Calculated properties

Calculations on Cs3LiGe4 in Pnma with r2SCAN meta-GGA yield a volume per atom of 36 Å³ per atom.
With r2SCAN meta-GGA, we obtain for La4RuPt3 in Pmm2 a magnetization M of 0.0 μ_B/atom.
With HSEsol, we obtain for Pd2TiO4 in P2/m a magnetization M of 0.0 μ_B/atom.
Calculations on a (001) slab of EuHfF7 in P2_1 with r2SCAN meta-GGA yield a specific surface energy of 0.3 J m-2.
Calculations on a (101) slab of MoMn2Co3B3 in Pmma with r2SCAN meta-GGA yield a specific surface energy of 2.8 J m-2.
With r2SCAN meta-GGA, we obtain for orthoferrite TbFeO3 a mass density of 7.75 g cm⁻³ and an energy relative to competing phases of -7 meV/atom. In the lab, it shows a density of 7.66 g/cm³ (orthorhombic perovskite).
Calculations on CsCrAs in P4/nmm with r2SCAN meta-GGA yield a magnetization M of 0.0 μ_B/atom.
Calculations on CaCrMoO4 in Pmmn with r2SCAN+U yield a magnetization M of 0.0 μ_B/atom.